Q: What does Boltzmann equation in PET-MAD, on a structure that the potential relaxed and DFT didn't give for Be10O16Si3 (Pmn21) (temperature: 300)?
A: The average lattice thermal conductivity at 300 K from the Boltzmann transport equation with a machine-learned potential is 72.54 W/mK, the κ_L along the highest-κ_L direction (BTE, MLIP, 300 K) is 96.08 W/mK, the phonon thermal conductivity κ_ph in the direction where it is lowest, from the Boltzmann equation with an ML potential at 300 K is 60.44 W/mK, the ratio of largest to smallest principal lattice thermal conductivity at 300 K from the phonon Boltzmann equation with a machine-learnt potential is 1.59, the mean lattice contribution to the thermal conductivity at 300 K with all elements monoisotopic (Boltzmann equation, machine-learnt potential) is 73.30 W/mK and the mean relative phonon linewidth at 300 K (BTE, machine-learning potential) is 0.28 %.

Task: estimate the r2SCAN result for the (11-1) surface of AlFe7 (C2/m).
Answer: work function φ 4.09 eV

Q: What does r2SCAN give for Dy2MnSi (Pmma)?
A: The formation energy from the elements is -0.43 eV per atom.

Task: estimate the r2SCAN+U result for InTi2RuO5 (Pmma).
Answer: net magnetization 0.00 Bohr magnetons per atom

Q: What does r2SCAN+rVV10 give for OSeZn2 (P21)?
A: The computed E_g is 0.70 eV.

Task: estimate the r2SCAN+rVV10 result for LiHgBi (F-43m).
Answer: bulk modulus B 38 GPa

Task: estimate the r2SCAN+rVV10 result for N2O5Zr (P21/m).
Answer: net magnetization 0.00 Bohr magnetons per atom

Task: estimate the r2SCAN result for O4Ru2Sr (P21/m).
Answer: D_calc 6.53 g/cm³, energy relative to competing phases 134 meV atom⁻¹ and atomization energy per atom 5.27 eV per atom

Q: What does r2SCAN give for Fe3Li2Te6Y (P-31m)?
A: The formation energy from the elements is -0.59 eV per atom.

Task: estimate the r2SCAN+U+rVV10 result for LiBa3RuMoO9 (P-3m1).
Answer: net magnetization 0.00 Bohr magnetons per atom

Task: estimate the r2SCAN+rVV10 result for As2Nb3Rh2 (Pbam).
Answer: mean atomic volume 16.0 Å^3/atom

Task: estimate the r2SCAN+DMFT at 600 K, paramagnetic result for LiAlV2S6 (C2) (double counting: following, bands: r2scan, kelvin: 600).
Answer: largest long-lived local moment along one axis in paramagnetic DMFT 1.18 Bohr magnetons and largest instantaneous local magnetic moment along one axis from DMFT 1.88 Bohr magnetons

Task: estimate the r2SCAN result for AsCs3F9InMn3 (I-42m).
Answer: D_calc 5.12 g/cm³, energy relative to competing phases 42 meV atom⁻¹ and atomization energy per atom 4.10 eV per atom

Task: estimate the r2SCAN result for Fe2MgNiSc4 (R3m) (remark: the magnetic order is undecided).
Answer: maximum local moment m_max 2.69 Bohr magnetons, volume magnetization μ_0M 0.22 T, absolute value of the spin polarization at E_F 44 % and E(lowest non-FM order) − E(FM) 2 meV per magnetic atom

Q: What does r2SCAN+rVV10 give for MnSb2Se5 (P21/c)?
A: The formation energy from the elements is -0.41 eV per atom.

Task: estimate the HSE06 result for HgZn4Se5 (I-4).
Answer: computed E_g 1.84 eV

Q: What does r2SCAN give for CMn2Ti (P4/nmm)?
A: The D_calc is 5.83 g/cm³, the energy relative to competing phases is 16 meV atom⁻¹, the atomization energy per atom is 5.16 eV per atom and the Fermi-level density of states is 0.40 per eV per atom.

Task: estimate the r2SCAN result for CSrTi (P42/m).
Answer: D_calc 3.78 g/cm³, energy relative to competing phases 384 meV atom⁻¹, atomization energy per atom 4.97 eV per atom and Fermi-level density of states 0.48 per eV per atom

Task: estimate the r2SCAN result for pyrochlore Lu2V2O7 (Fd-3m).
Answer: shear modulus 99 GPa and Young's modulus 258 GPa

Q: What does r2SCAN give for In2Mg2Ru (Pn-3m)?
A: The mean atomic volume is 23.4 Å^3/atom.

Q: What does r2SCAN give for K2O6RuTa (Fm-3m)?
A: The net magnetization is 0.00 Bohr magnetons per atom.

Q: What does r2SCAN give for the (11-20) surface of MnTe2Y6 (P-62m)?
A: The surface formation energy is 0.83 J/m^2.

Q: What does r2SCAN give for Fe4PdRh3 (P4/mmm)?
A: The computed E_g is 0.00 eV.

Task: estimate the r2SCAN result for Hf5B2 (P-6m2).
Answer: mean atomic volume 16.9 Å^3/atom